Computed values

Crystal	Space group	Case	Functional	Remark	Result
alpha-Al$_{2}$O$_{3}$	R$\bar{3}$c	substitutional Ca impurity at the Al site adjacent to an O vacancy defect, q = +2, S = 1/2, approximately C1 symmetry	DD-PBE0 on HSE06 geometries	-	total aluminum spin population -0.02 electrons; total calcium spin population 0.00 electrons; total oxygen spin population 1.02 electrons
non-crystalline In-Ga oxide of metal composition In:Ga = 1:2	-	O atom (bonded to 2 In and 1 Ga; 2.94 Å from the defect) at interstitial H (charge -1; as H on metal; nearest metals Ga at 1.7 Å, In at 2.1 Å, Ga at 2.5 Å, Ga at 3.1 Å and Ga at 3.4 Å)	r²SCAN	not checked against measurements; a learned potential made the glass; usually not the lowest form at this charge; without the cell's charged background, about 0.2 eV higher per unit of positive charge; with the core hole its sign may differ	initial-state ΔBE(O 1s) vs. the O mean in the defect-free film 0.28 eV; initial-state chemical shift of the O 1s XPS binding energy from the same atom's defect-free value 0.02 eV
single interstitial Rh atom in a-GeO$_{2}$	-	average of the lowest-energy sites of the cells	HSE06 on r2SCAN geometries	not checked against measurements; a learned potential made the glass	(2+/3+) level relative to the valence band maximum 0.88 eV; (+/2+) level relative to the valence band maximum 2.35 eV; (0/+) level relative to the valence band maximum 3.45 eV; acceptor ionization energy (-/0) 4.61 eV
AlN	-	substitutional Ga impurity at the Al site adjacent to a substitutional Si impurity at the Al site, in the q = -1 charge state	r²SCAN	-	q$_{Bader}$(Al) for one atom 4.0 Å from the defect center 2.41 e; q$_{Bader}$(N) for one atom 4.1 Å from the defect center -2.38 e; q$_{Bader}$(Al) averaged over 2 atoms 4.4 Å from the defect center 2.41 e; q$_{Bader}$(N) for one atom 4.5 Å from the defect center -2.41 e; q$_{Bader}$(Al) averaged over 2 atoms 4.6 Å from the defect center 2.41 e; q$_{Bader}$(N) for one atom 5.7 Å from the defect center -2.40 e